{"formula": "MgZr2N (magnesium zirconium nitride)", "sg": "R3m", "case": "(11-20)-oriented surface, film 6.5 angstroms in thickness", "xc": "r2SCAN", "electron work function [eV]": 3.02}
{"formula": "Y3Ag2Si4 (yttrium silver silicide)", "sg": "C2/m", "case": "Al-on-Si substitution (AlSi) (next to 2 Ag and 1 Si), substitution level 1/12", "xc": "HSE06", "N(E) within ~0.4 eV of EF [states/eV per atom]": 0.311}